Computed values

## clean W(110), isopropoxodimethylaluminium adsorbed on a full inhibitor layer of aniline (bound by aniline → C6H6N* + ½ H2; 2.7 per nm²), less one molecule per cell,, 1.48 nm² cell
transition-state theory on optB88-vdW//r2SCAN+rVV10 results
remark: not checked against measurements; with estimated vibrations
Arrhenius activation energy of molecular desorption (250 °C): 1.87 eV
log10 of the rate constant of molecular desorption in s⁻¹ (150 °C): -2.4
log10 of the rate constant of molecular desorption in s⁻¹ (250 °C): 1.9
log10 of the rate constant of molecular desorption in s⁻¹ (350 °C): 4.7

## clean Cu(111), tricarbonyl(trimethylenemethane)ruthenium adsorbed on a full inhibitor layer of imidazole (bound by imidazole → C3H3N2* + ½ H2; 6.1 per nm²), 1.48 nm² cell
r2SCAN+rVV10 results
shortest distance from the molecule's H to an inhibitor's H: 2.25 Å
height of the precursor's Ru above the undisturbed layer's top heavy atom: 3.7 Å
net Bader charge of the adsorbed molecule: -0.02 e

## clean Ru(0001), reaction Ru(acac)2(CO)2 → Ru(acac)2(CO)* + CO* (Ru(acac)2(CO)2 = bis(acetylacetonato)dicarbonylruthenium) at a full inhibitor layer of butanethiol (bound by BuSH → C4H9S* + ½ H2; 5.7 per nm²), less one molecule per cell,, 1.57 nm² cell, gas at 10 Pa
transition-state theory on rev-vdW-DF2//r2SCAN+rVV10 results
remark: not checked against measurements; a higher saddle may lie on the way; a product has no bond to the surface, and might desorb; from a constrained structure, not a true saddle; other bonds change too; the inhibitors move aside, over an unknown barrier; with estimated vibrations
log10 of the reverse rate constant in s⁻¹ (250 °C): 8.1

## Si0.5Ge0.5(100)-(2×1):H (1 H per dimer atom), reaction Si-H* + RuO4 → Si-(RuO4·H)*, 1.22 nm² cell
optB88-vdW//r2SCAN+rVV10 results
remark: r2SCAN+rVV10 missed its lab check on barriers; a lower, reacted state exists; one random arrangement of the alloy
activation barrier (from the adsorbed state): 0.04 eV

## wurtzite CoO(0001) with 5.7 bridging OH per nm² (a model of native cobalt oxide), reaction O-H* + MoO2Cl2 → O-MoO2Cl* + HCl at a full inhibitor layer of 3-hexyne (bound by hexyne + H* → C6H11*; 2.8 per nm²), less one molecule per cell,, 1.40 nm² cell, gas at 10 Pa
transition-state theory on HSE06-D3(BJ)//r2SCAN+rVV10 results
remark: not checked against measurements; other bonds change too; with estimated vibrations
log10 of the net rate per site in s⁻¹, ignoring competing reactions (250 °C): 4.1
log10 of the net rate per site in s⁻¹, ignoring competing reactions (400 °C): 4.2
log10 of the net rate per site in s⁻¹, ignoring competing reactions (550 °C): 4.1

## a-SiO2 with a surface OH coverage of 4.1 per nm², bis(N,N'-diisopropylacetamidinato)manganese adsorbed on a full inhibitor layer of (dimethylamino)trimethylsilane (bound by SiMe3(NMe2) + H* → SiC3H9* + C2H7N; 2.8 per nm²), 1.45 nm² cell, gas at 10 Pa
transition-state theory on HSE06-D3(BJ)//r2SCAN+rVV10 results
remark: not checked against measurements; one patch of a glass that a learned potential made; the slab has a lower form; with estimated vibrations
log10 of the equilibrium fractional coverage by the intact molecule, ignoring reactions (250 °C): -8.0

## clean TiN (100) facet, reaction C5H9O2* + H2 → tBuCOOH + H* at a full inhibitor layer of pivalic acid (bound by tBuCOOH → C5H9O2* + ½ H2; 3.9 per nm²), 1.78 nm² cell, gas at 10 Pa
transition-state theory on r2SCAN+rVV10 results
remark: this method missed its lab check on layers' densities and losses; a higher saddle may lie on the way; the loss may only thin the layer; the reference surface relaxed to a lower form
log10 of the net rate per site in s⁻¹, ignoring competing reactions (150 °C): -18.7
log10 of the net rate per site in s⁻¹, ignoring competing reactions (250 °C): -14.5
log10 of the net rate per site in s⁻¹, ignoring competing reactions (350 °C): -11.8
log10 of the net rate per site in s⁻¹, ignoring competing reactions (450 °C): -9.8

## OH-covered m-HfO2(-111) (terminal hydroxyls: 2.3 nm⁻², bridging hydroxyls: 2.3 nm⁻²), MoCl5 adsorbed on a full inhibitor layer of (dimethylamino)trimethylsilane (bound by SiMe3(NMe2) + H* → SiC3H9* + C2H7N; 3.1 per nm²), less one molecule per cell,, 1.31 nm² cell
rev-vdW-DF2//r2SCAN+rVV10 results
remark: not checked against measurements; the reference layer relaxed to a lower form
molecular adsorption energy (negative if bound): -0.96 eV